Computed values

Formula, Symmetry, Case, Method, Remark, Result, experiment
CoFeGe2Sc, I-4m2, -, MACE-MPA-0 (machine-learned potential), -, Hill-averaged shear modulus GH 47.77 GPa; polycrystalline Young's modulus (Hill) 127.3 GPa; stiffness matrix element C11 157.1 GPa; stiffness matrix element C12 86.29 GPa; stiffness matrix element C13 120.6 GPa; stiffness matrix element C33 209.7 GPa, -
BaCu2Ni, R3m, -, DFT-PBEsol, -, E_form -0.01 eV atom⁻¹, -
YPt2Si2, I4/mmm, -, DFT (LDA), -, E_form -1.09 eV atom⁻¹, -
BiCuO4, Cmmm, under biaxial strain of -1% in the (001) plane, DFT-HSE06, -, density of states within about 0.2 eV of the Fermi energy 0.206 states/eV per atom; strain energy Es 1.673 meV atom⁻¹; half-trace of the in-plane stress tensor (compression negative) -2.603 GPa, -
ordered In0.4Al0.6P, R-3m, -, DFT-PBEsol, -, E_form -0.22 eV atom⁻¹, -
NaLi2VS2Se2, Cmm2, -, DFT-r2SCAN, -, E_form -1.18 eV atom⁻¹, -
thortveitite (Sc2Si2O7), C2/m, +1% uniaxial strain along [001], HSE06+BSE, -, ground-state direct-exciton binding energy 1.147 eV; lowest bright exciton energy 5.810 eV; refractive index at λ = 589 nm from the Bethe–Salpeter equation 1.871, "unstrained Sc2Si2O7 (C2/m): refractive index = 1.785 (at 589 nm, middle principal value)"
CdSe2TeZn2, P3m1, -, DFT-PBEsol, without LO-TO splitting, highest-frequency Γ mode without LO–TO splitting 214 cm^-1, -
GeSi11, Pmm2, -, GFN1-xTB (tight binding), -, lowest Γ-point phonon frequency excluding acoustic modes (imaginary reported as negative) 79.14 cm^-1, -
AlC2Nb4Ti, P-6m2, -, WC, doubtful: it includes the strain energy of another functional's geometry, E_form -0.47 eV atom⁻¹, -
As2Hg3P3Sb, Cm, -, HSE06+D3(BJ), doubtful: it includes the strain energy of another functional's geometry, E_form 0.16 eV atom⁻¹, -
Pb4Se4TeZn, I4/m, -, DFT-r2SCAN, -, effective mass of electrons 0.22 m₀, -
BiInOTe, Cmme, at 1.5 gigapascals, DFT-HSE06, -, theoretical VBM–CBM gap 0.00 eV, -
Ta4GaGeC2, P-6m2, -, SOGGA, -, atomic volume 13.9 Å³/atom, -
ordered BaTe0.2Se0.8, Immm, -, DFT-r2SCAN, -, hole effective mass (harmonic mean over directions) 0.559 m₀, -
PtSe2Te2Zr, P3m1, "[11-20] axis strained by +1.5%, remaining dimensions unchanged", optB88-vdW, -, theoretical VBM–CBM gap 0.00 eV, -